CdZnSe2 [P3m1], (11-20) surface, 10.3 Å film; r2SCAN+D3(BJ)-ATM (remark: doubtful: it includes the strain energy of another functional's geometry); surface energy: 0.4 J m⁻²
In3AlSc2N6(010) surface [C2/m, monoclinic], 4.8 Å film; DFT (LDA); surface energy: 2.3 J m⁻²
ordered In0.8Ga0.2Sb(010) surface [Cm, monoclinic], 9.3 Å film; PET-MAD-S 1.6 (machine-learned potential); surface energy: 0.5 J m⁻²
ScCuSe2(110) surface [I-42d, tetragonal], 6.0 Å film; DFT-PBEsol; surface energy: 0.4 J m⁻²
SrKCO3F(11-20) surface [P-6m2, hexagonal], 5.2 Å film; r2SCAN+D3(BJ)-ATM; surface energy: 0.6 J m⁻²
Ti4O5 [I4/m], (100) surface, 13.3 Å film; DFT-PBE; surface energy: 1.2 J m⁻²
α-tungsten(110) surface, 11.3 Å film; DFT-PBE; surface energy: 3.3 J m⁻² [experiment: W (Im-3m): mean surface energy = 2.8 J/m² (solid-vapor surface)]
Cu2SeBr(11-20) surface [R3m, rhombohedral], 3.9 Å film; rSCAN (remark: doubtful: it includes the strain energy of another functional's geometry); surface energy: 0.3 J m⁻²
Al4TaTi(010) surface [Amm2, orthorhombic], 3.9 Å film; DFT-PBEsol; surface energy: 2.0 J m⁻²
MoW2Ta(010) surface [Cmm2, orthorhombic], 9.0 Å film; DFT-r2SCAN (remark: doubtful: it includes the strain energy of another functional's geometry); surface energy: 3.1 J m⁻²
GaPSe4 [I-4], (100) surface, 12.0 Å film; SCAN (remark: doubtful: it includes the strain energy of another functional's geometry); surface energy: 0.4 J m⁻²
fcc elemental silver(111) surface, 7.0 Å film; PBE+D3 (remark: doubtful: it includes the strain energy of another functional's geometry); surface energy: 1.3 J m⁻² [experiment: Ag (Fm-3m): mean surface energy = 1.13 J/m² (solid-vapor interface)]
HfZrC2 [P4/mmm], (110) surface, 9.4 Å film; DFT-PBE (remark: doubtful: it includes the strain energy of another functional's geometry); surface energy: 1.7 J m⁻²
CoPtO2(11-20) surface [R-3m, rhombohedral], 7.0 Å film; DFT-PBE (remark: doubtful: it includes the strain energy of another functional's geometry); surface energy: 1.6 J m⁻²
FeNi(100) surface [Pmmn, orthorhombic], 6.3 Å film; DFT-r2SCAN (remark: doubtful: it includes the strain energy of another functional's geometry); surface energy: 2.4 J m⁻²
NiPtW(010) surface [Imm2, orthorhombic], 5.6 Å film; DFT-PBEsol; surface energy: 3.4 J m⁻²
Al3InSc2N6(10-10) surface [P31m, trigonal], 9.8 Å film; PET-OMat-S (machine-learned potential); surface energy: 1.3 J m⁻²
2H-CuGaO2 [P63/mmc], (11-20) surface, 4.5 Å film; PET-OMAD-S (machine-learned potential); surface energy: 1.1 J m⁻²
zirconium germanate(100) surface [I-4m2, tetragonal], 7.7 Å film; DFT-PBE; surface energy: 0.8 J m⁻²
MoSBr(001) surface [F-43m, cubic], 10.1 Å film; DFT-PBE; surface energy: 0.2 J m⁻²
NiCoGeSi(010) surface [Pmn21, orthorhombic], 15.8 Å film; DFT-PBE (remark: doubtful: it includes the strain energy of another functional's geometry); surface energy: 2.0 J m⁻²
Al4Cu3(100) surface [C2/m, monoclinic], 13.0 Å film; DFT-r2SCAN; surface energy: 1.1 J m⁻²
TiSb2 [I4/mcm], (101) surface, 6.6 Å film; DFT-r2SCAN (remark: doubtful: it includes the strain energy of another functional's geometry); surface energy: 0.9 J m⁻²
Co6NbGe6(10-11) surface [P6/mmm, hexagonal], 11.2 Å film; PET-OMat-S (machine-learned potential); surface energy: 1.4 J m⁻²
Al5PAs4 [Cm], (010) surface, 6.0 Å film; PET-MAD-S 1.6 (machine-learned potential); surface energy: 0.9 J m⁻²
NiAs-type nickel bismuthide(10-10) surface [P63/mmc, hexagonal], 7.1 Å film; PET-OMat-S (machine-learned potential); surface energy: 0.7 J m⁻²
hexagonal close-packed palladium(0001) surface, 9.1 Å film; DFT-r2SCAN (remark: doubtful: it includes the strain energy of another functional's geometry); surface energy: 1.4 J m⁻² [experiment: Pd (fcc, Fm-3m): mean surface energy = 2.1 J/m²]
PdIrGe(100) surface [P4/nmm, tetragonal], 5.8 Å film; DFT-r2SCAN (remark: doubtful: it includes the strain energy of another functional's geometry); surface energy: 1.6 J m⁻²
B1 aluminum nitride(110) surface, 4.3 Å film; LAK (remark: doubtful: it includes the strain energy of another functional's geometry); surface energy: 3.8 J m⁻²
ilmenite-type lithium metaarsenate(11-20) surface, 9.6 Å film; CHGNet 0.3.0 (machine-learned potential); surface energy: 0.6 J m⁻²
FeB-type YNi [Pnma], (010) surface, 6.1 Å film; revPBE (remark: doubtful: it includes the strain energy of another functional's geometry); surface energy: 1.2 J m⁻²
Al4CuAu(110) surface [Cmme, orthorhombic], 11.0 Å film; EAM (force field); surface energy: 1.0 J m⁻²